InGaZnO4 in the amorphous phase, O atom (neighbours Zn at 1.88 Å (which has 4 O), Zn at 2.02 Å (4 O), Zn at 2.02 Å (4 O), In at 2.30 Å (4 O); 2.54 Å from the defect) at an O vacancy holding two H (charge 0; as two H on metals; the missing O was bonded to 2 In, 1 Ga and 1 Zn; nearest metals In at 2.1 Å, Zn at 2.2 Å, Ga at 2.3 Å, In at 2.6 Å and Zn at 3.0 Å) by HSE06 ΔSCF on r2SCAN geometries (remark: not checked against measurements; a learned potential made the glass) => O 1s XPS binding energy shift vs. the mean over O atoms in the defect-free film -0.81 eV
surface dissociation step CH3C(CH)N* + * → CH3C(C)N* + H* on Al/Ni-terminated NiAl(110) by harmonic transition-state theory on rev-vdW-DF2 (remark: this method missed its lab check on barriers) => decadic logarithm of the forward rate coefficient in s⁻¹ at 200 °C 3.7, decadic logarithm of the forward rate coefficient in s⁻¹ at 300 °C 5.3, decadic logarithm of the forward rate coefficient in s⁻¹ at 400 °C 6.5, log₁₀(k_−1/s⁻¹), reverse step, per site with θ = 1 for each reacting adsorbate, T = 300 °C 8.4